First-principles data

Within r2SCAN+rVV10, Cd₃Zn₂TeSe₄ (space group Imm2) is found to have a hole mass along the a-axis of 0.19 m0, a hole mass parallel to the c-axis of 1.5 m0 and a hole eff. mass (b direction) of 46 m0. Within r2SCAN+rVV10, TlAlThS₄ (space group P2₁/m) is found to have a hole eff. mass (b direction) of 0.29 m0, a hole band mass in a direction inclined at 2° to [100] of 2.3 m0 and a mh* (2° from c*) of 11 m0. Within r2SCAN+rVV10, RbNaLiSb (space group R3m) is found to have a hole effective mass in the ab plane of 0.59 m0 and a hole mass parallel to the c-axis of 23 m0. SrYCuSeS₂ (space group Cmcm) was studied in r2SCAN meta-GGA, where its hole mass along the a-axis equals 0.53 m0, its hole mass parallel to the c-axis equals 1.1 m0 and its hole eff. mass (b direction) equals 5.2 m0. Within r2SCAN+U, MnCrF5 (space group C2/c) is found to have a mh* normal to the bc plane of 0.82 m0, a hole eff. mass (b direction) of 5.6 m0 and a hole mass parallel to the c-axis of 6.9 m0. Within r2SCAN+rVV10, CsSr₂Br₅ (space group Immm) is found to have a hole mass along the a-axis of 4.6 m0, a hole mass parallel to the c-axis of 16 m0 and a hole eff. mass (b direction) of 17 m0. BaMgRu₂O₈ (space group P3̄) was studied in r2SCAN meta-GGA, where its hole effective mass in the ab plane equals 22 m0. Within r2SCAN meta-GGA, V₉S₈ (space group P1) is found to have a m* of holes at 24° from the c-axis of 1.4 m0, a hole mass 27° off the bc-plane normal of 2.9 m0 and a hole mass 3° off the (010) normal of 26 m0. Within r2SCAN+rVV10, MgGa₂Br₄ (space group C2/m) is found to have a m* of holes at 19° from the c-axis of 1.3 m0, a hole mass 19° off the bc-plane normal of 2.3 m0 and a hole eff. mass (b direction) of 3.9 m0. Within r2SCAN+rVV10, HgC₄N₂H₄Br₂ (space group Imma) is found to have a hole eff. mass (b direction) of 0.39 m0 and a hole mass along the a-axis of 1.8 m0. KH₂PO₃S (space group Cm) was studied in r2SCAN meta-GGA, where its hole eff. mass (b direction) equals 6.5 m0, its effective hole mass 5° away from the [101̄] direction equals 7.4 m0 and its hole effective mass along [101] equals 8.9 m0. Within r2SCAN+rVV10, PrBr₂Cl (space group P2₁/m) is found to have a hole eff. mass (b direction) of 1.7 m0, an effective hole mass 7° away from the [101] direction of 1.9 m0 and an effective hole mass 9° away from the [101̄] direction of 5.2 m0. C₇H₉FN₂O₂ (space group P1̄) was studied in r2SCAN+rVV10, where its effective hole mass 30° away from the [11̄0] direction equals 8.1 m0 and its effective hole mass 6° away from the [110] direction equals 10 m0. Within r2SCAN+rVV10, ZnInCl₃ (space group Cc) is found to have a hole eff. mass (b direction) of 1.5 m0, a hole mass along the a-axis of 1.7 m0 and a mh* (⊥ ab plane) of 16 m0. Within r2SCAN meta-GGA, SrCrIrO₆ (space group P312) is found to have a hole effective mass in the ab plane of 3.1 m0. SrCa₂F₆ (space group I4/mmm) was studied in r2SCAN meta-GGA, where its hole effective mass in the ab plane equals 2.5 m0 and its hole mass parallel to the c-axis equals 3.6 m0. NaMn2CrCl8 (space group P2/m) was studied in r2SCAN+U, where its hole eff. mass (b direction) equals 0.96 m0 and its effective hole mass 7° away from the [101̄] direction equals 8.1 m0. Within r2SCAN+rVV10, Tl3Bi2CrS6 (space group C2/m) is found to have a mh* (3° from c*) of 0.57 m0, a hole eff. mass (b direction) of 0.84 m0 and a hole band mass in a direction inclined at 3° to [100] of 0.88 m0. Within r2SCAN+rVV10, Na₂AgPaCl₈ (space group P2/m) is found to have a hole effective mass along [101] of 1.1 m0 and a hole eff. mass (b direction) of 2.1 m0. Within r2SCAN meta-GGA, Na2Lu(CO3)(PO4) (space group P21/m) is found to have a hole band mass in a direction inclined at 2° to [100] of 6.4 m0. AgZnScCl₆ (space group P3̄1c) was studied in r2SCAN meta-GGA, where its hole effective mass in the ab plane equals 2.5 m0 and its hole mass parallel to the c-axis equals 1.7 m0. Within r2SCAN+rVV10, C₁₄H₃₂N₂O₈P₂ (space group P1̄) is found to have an effective hole mass 19° away from the [11̄0] direction of 12 m0, a hole mass 24° off the bc-plane normal of 20 m0 and a m* of holes at 18° from the c-axis of 27 m0. CsRhH₄ (space group C2/c) was studied in r2SCAN meta-GGA, where its hole mass parallel to the c-axis equals 0.56 m0. Within r2SCAN meta-GGA, K₂LaBiO₄ (space group P2/m) is found to have a hole band mass in a direction inclined at 2° to [100] of 0.59 m0, a hole eff. mass (b direction) of 1.9 m0 and a mh* (2° from c*) of 6.9 m0.